formula	symmetry	functional	remark	result
As2 Ca2 Mn2 N1	No. 139	r²SCAN	-	compression modulus 75 GPa
Na3PuS4	P2/c	HSE	-	computed E_g^dir 0.98 eV
Cr1 Mo1	No. 74	r²SCAN	-	Mo-4d N(E_F) per eV per Mo atom 0.23; Cr-3d N(E_F) per eV per Cr atom 0.28
Pd2 Pt3	No. 139	r²SCAN	-	bare conduction-electron plasma energy E_p 7.19 eV; unscreened plasma energy (minimum over polarisation directions) 6.85 eV; localized surface plasmon resonance quality factor −ε_1/ε_2 at 633 nm 1.1; solar absorptance α_s (opaque) 21 %; light transmittance τ_v of a 10 nm layer 19 %; width of the energy range where the principal components of Re ε differ in sign 0.00 eV
O6 Sb2 W1	No. 2	r²SCAN	-	hole effective mass at 12° from [11−1] 0.55 mₑ; hole effective mass at 2° from [1−10] 4.4 mₑ; hole effective mass at 17 degrees from the crystallographic c direction 7.5 mₑ
Au2 Ba8 Ni1 Pd1	No. 10	r²SCAN	-	worst-axis resistivity scaling figure of merit ρ_0 × λ 47.9 ×10⁻¹⁶ Ω m²
C15H14BrN3O2S	No. 2	r2SCAN+rVV10	-	energy above the hull (EAH) 284 meV/atom; cohesive energy per atom 4.89 eV per atom; calculated density 1.69 g/cm3
Al1 Cu1 Mg30 O32	No. 123	r²SCAN	-	energy above the hull (EAH) 25 meV/atom; cohesive energy per atom 5.24 eV per atom; calculated density 3.72 g/cm3
Br1 Mn1 Sb1 Se2	No. 62	r2SCAN+rVV10 shifted to the HSE06 gap	-	static index of refraction (electronic only) 3.04; optical dielectric constant 9.27; index of refraction at 589 nm 3.56; optical anisotropy Δn in the long-wavelength limit 0.344; optical anisotropy Δn (589 nm) 0.593; direct absorption onset at α = 1 μm⁻¹ 2.36 eV
Zr4BiSbAs2	P-6m2	r²SCAN	-	compression modulus 110 GPa
V6SiP	Pm-3	r²SCAN	metallic, and in good metals electrons carry most of the heat	bulk-to-shear modulus ratio 2.07; longitudinal sound velocity 7.63 km/s; transverse acoustic velocity 4.13 km/s; mean sound speed 4.61 km/s; Θ_D 592 K; minimum lattice thermal conductivity 1.6 W/(m K)
Pd2 Ru1 Ti3	No. 123	r²SCAN	-	worst-axis resistivity scaling figure of merit ρ_0 × λ 85.7 ×10⁻¹⁶ Ω m²
hexagonal C40 TiSi2	-	r²SCAN	-	C11 335 GPa; C12 52.0 GPa; C13 42.9 GPa; C33 419 GPa; C44 97.0 GPa
Ti5Al2C3 MAX phase	-	r²SCAN	-	compression modulus 159 GPa
Br9 Cr2 Cs3 Rb1	No. 164	r2SCAN+U+rVV10	-	volume per atom 34.6 Å³/atom
In1 P2 Rb3	No. 2	r2SCAN+rVV10 shifted to the HSE06 gap	-	RI at 589 nm (11° from the c axis) 2.54; index of refraction at 589 nm along a principal axis tilted 14° from b 2.72; refractive index n at 37° from [100] (λ = 589 nm) 3.06
Nd1 O4 Sm1	No. 8	r²SCAN	-	electron effective mass 0.99 mₑ
Co3 Ga2 Gd1	No. 191	r²SCAN	-	Co–Co nearest-neighbor distance 2.42 angstrom; Co–Ga nearest-neighbor distance 2.46 angstrom; Gd–Co nearest-neighbor distance 2.82 angstrom
Cu2 Ge2 Sc1 Y1	No. 164	r²SCAN	-	E_f -0.72 eV per atom
B2 Ni1 Ti2	No. 65	r²SCAN	-	maximum integrated spin magnetization within an atomic sphere 0.23 μ_B
Al2 Ba1 Zn1	No. 160	r²SCAN	-	Im ε_inter at ħω = 0.5 eV 25; Im ε_inter at ħω = 0.75 eV 67; Im ε_inter at ħω = 1 eV 46; Im ε_inter at ħω = 1.25 eV 25; Im ε_inter at ħω = 1.5 eV 17; Im ε_inter at ħω = 2 eV 25
La3 Mg2 Zn1	No. 65	r²SCAN	-	volume-normalized absorption cross section of a small nanosphere in water (400–700 nm) 20 μm²/μm³; volume-normalized absorption cross section of a small nanosphere in water (700–1350 nm) 4.6 μm²/μm³
I12 La6 Os1 Sr1	No. 148	r2SCAN+rVV10	-	La NQCC (absolute value) 19.9 MHz; highest ν_NQR(La) 4.12 MHz
Ag1 Ba2 In1 Te5	No. 36	r2SCAN+rVV10	-	calculated density 5.64 g/cm3
P2 Pt7 Sb2 Y1	No. 139	r²SCAN	-	real part of the dielectric function at 633 nm -0.14; ε_2 at 633 nm 26
La2 O4	No. 12	r²SCAN	-	C11 198 GPa; C12 108 GPa; C13 89.2 GPa; C22 198 GPa; C23 97.6 GPa; C33 180 GPa
Al6 Cr1 Zr1	No. 123	r²SCAN	-	magnetization 0.22 T; electron spin polarisation at ε_F -29 %
Hf2 Pd3 Zr1	No. 123	r²SCAN	-	compression modulus 141 GPa
Mn1 Sb2 Sr2	No. 62	r2SCAN+rVV10	-	m_h* along c 0.64 mₑ; hole effective mass along b 1.2 mₑ; a-axis hole mass m_h,a 15 mₑ
Pd6AgBi2	C2/m	r²SCAN	-	volume per atom 17.4 Å³/atom
Ca1 Ce1 Cu2 Ge2	No. 164	r²SCAN	-	E_f -0.62 eV per atom
CaRu2B2	C2/c	r²SCAN	-	volume per atom 14.1 Å³/atom